When the (1 1 1) surface plane of sulvanite-type Cu3VTe4 (P-43m, cubic) (outermost layer 3 Cu, subsurface 4 Te, from the bulk band edges) is calculated with r2SCAN+rVV10, the CBM depth below vacuum is 4.79 eV.

When the (0 1 0) surface plane of Hf3O3N2 (Cm, monoclinic) (outermost layer Hf3O3N2, subsurface Hf3O3N2, from the bulk band edges) is calculated with r2SCAN meta-GGA, the CBM depth below vacuum is 1.89 eV.

We ran HSE06 hybrid DFT on the (1 1 1) surface plane of Y3ScO6 (Ia-3, cubic) (outermost layer 3 O, subsurface 3 O and 3 O, from the bulk band edges) and found that its CBM depth below vacuum is 1.52 eV.

When the (1 1 1) surface plane of Mg(NO3)2 (Pa-3, cubic) (outermost layer 3 O, subsurface N3O3, from the bulk band edges) is calculated with r2SCAN meta-GGA, the CBM depth below vacuum is 4.01 eV.

When the (2 0 1) surface plane of LiCa2C3H (P4/mbm, tetragonal) (outermost layer a half-occupied layer of H, subsurface C, from the bulk band edges) is calculated with r2SCAN meta-GGA, the CBM depth below vacuum is 1.84 eV.

When the (10-1) surface of Y2CuFeO6 (P21/c) (ending in 2 O over O, from the bulk band edges) is calculated with r2SCAN+U, the CBM depth below vacuum is 4.98 eV.

When the (100) surface of Ba2P7Cl (P21/m) (ending in Cl over Ba and 2 P, from the bulk band edges) is calculated with r2SCAN+rVV10, the CBM depth below vacuum is 3.28 eV.

We ran r2SCAN meta-GGA on the (1 0 0) surface plane of ZnSc2Se4 spinel (outermost layer a half-occupied layer of Zn, subsurface Sc2Se4, from the bulk band edges) and found that its CBM depth below vacuum is 5.37 eV.

When the (010) surface of CdZn2Te3 (Cc) (ending in CdZnTe over Te, from the bulk band edges) is calculated with HSE06 hybrid DFT, the CBM depth below vacuum is 3.65 eV.

When the (0 1 0) surface plane of CaZnFe(AsO4)2(O2) (P-1, triclinic) (outermost layer O, subsurface Fe (out of CaFe) and O, from the bulk band edges) is calculated with r2SCAN+U, the CBM depth below vacuum is 6.51 eV.

We ran r2SCAN+rVV10 on the (100) surface of Mg3CdTe4 (P-43m) (ending in Mg (out of MgCd) over 2 Te, from the bulk band edges) and found that its CBM depth below vacuum is 4.67 eV.

When the (0 0 1) surface plane of Cd3BeTe4 (I-42m, tetragonal) (outermost layer a half-occupied layer of Cd, subsurface 2 Te, from the bulk band edges) is calculated with HSE06 hybrid DFT, the CBM depth below vacuum is 3.31 eV.

We ran r2SCAN+U on the (001) surface of Y2Co(SO4)2(TeO3)2 (P-1) (ending in Y over O, from the bulk band edges) and found that its CBM depth below vacuum is 3.33 eV.

When the (010) surface of Ca2Bi2O5 (P-1) (ending in CaBi over BiO, from the bulk band edges) is calculated with HSE06 hybrid DFT, the CBM depth below vacuum is 1.67 eV.

We ran HSE06 hybrid DFT on the (110) surface of Pb7SnTe8 (Fm-3m) (ending in half a plane of Pb4Te4 over Pb3SnTe4, from the bulk band edges) and found that its CBM depth below vacuum is 3.68 eV.

We ran HSE06 hybrid DFT on the (0 0 1) surface plane of MgNb2O6 (P42/mnm, tetragonal) (outermost layer a half-occupied layer of MgO2, subsurface NbO2, from the bulk band edges) and found that its CBM depth below vacuum is 3.04 eV.